DFT results

- Fe-for-Pd substitution in suspended single-layer penta-PdSe$_2$: r²SCAN+rVV10 (remark: a lower bound, as the guest's own compounds aren't counted; not checked against measurements) neutral defect formation energy (Se-rich, Fe from bcc Fe) 0.37 eV, neutral defect formation energy (Pd-rich, Fe from bcc Fe) 0.88 eV
- the aqueous oxidation of the Si-Si bond of SiF-Si at a corner of a ten-atom cage cut from silicon and capped with H, as on a (111) face (a cluster model of silicon) by peracetic acid with HF, 3 further explicit waters, etchant at 1 mol/L, its parts already together, multistep oxidation: ωB97M-V/C-PCM//B3LYP-D4 (remark: this method missed its lab check) ΔG‡ at 25 °C (maximum rise in G from the reactants or any prior minimum) 93.8 kJ/mol, log10 of the per-bond transition state theory rate in s⁻¹ at 25 °C with 1 M preformed etchant complex -3.6
- corundum (aluminum(III) oxide), Sc$_{\mathrm{Al}}$, overall spin moment 0 μB when the defect charge is 0, 1 μB when it is -1: r²SCAN (remark: such values missed their lab check) relaxation energy in charge state 0, from the equilibrium geometry of charge state -1 1.09 eV, electron–phonon coupling strength (Huang–Rhys factor) in charge state 0, from the geometry of charge state -1 14, effective phonon energy ħΩ in charge state 0, along the 0/-1 configuration coordinate 70 meV, effective phonon energy ħΩ in charge state -1, along the 0/-1 configuration coordinate 66 meV, FWHM at 0 K of the luminescence from hole capture by a centre of charge -1 0.72 eV
- structurally rearranged model of a-Si$_3$N$_4$ with F and NH species, one impact of a neutral 35 eV Ar atom, normal incidence, impact parameter 1.77 Å to H (0.7 Å above the top) and 1.30 Å to N (at the top), slab at 0 K: r²SCAN molecular dynamics (remark: one trajectory, not a mean; a learned potential made the glass) largest depth attained by Ar along the inward normal from the uppermost host atom (negative above it) 0.42 Å, projectile–F distance of closest approach 2.71 Å, projectile–H distance of closest approach 1.91 Å, projectile–N distance of closest approach 1.78 Å, projectile–Si distance of closest approach 1.66 Å, maximum Si recoil energy in the slab 3.40 eV